transition-state theory on rev-vdW-DF2//r2SCAN+rVV10 gives the reaction MoCl5 → MoCl4* + Cl* at a full inhibitor layer of octylphosphonic acid (bound by OctPO3H2 → PC8H18O3* + ½ H2; 5.0 per nm²) on clean TiN (100) facet (surface cell area 1.78 nm², p = 10 Pa) (remark: not checked against measurements; an unconfirmed saddle; the adsorbed precursor is ionized, so this holds only at about one per cell; with estimated vibrations) a kB T² d ln k/dT for the reaction from the adsorbed state at 400 °C of 1.31 eV, a log10 of the rate constant from the adsorbed state in s⁻¹ at 400 °C of 1.0 and a base-10 logarithm of the per-site forward rate in s⁻¹ at 400 °C, assuming no reverse reaction of -6.3.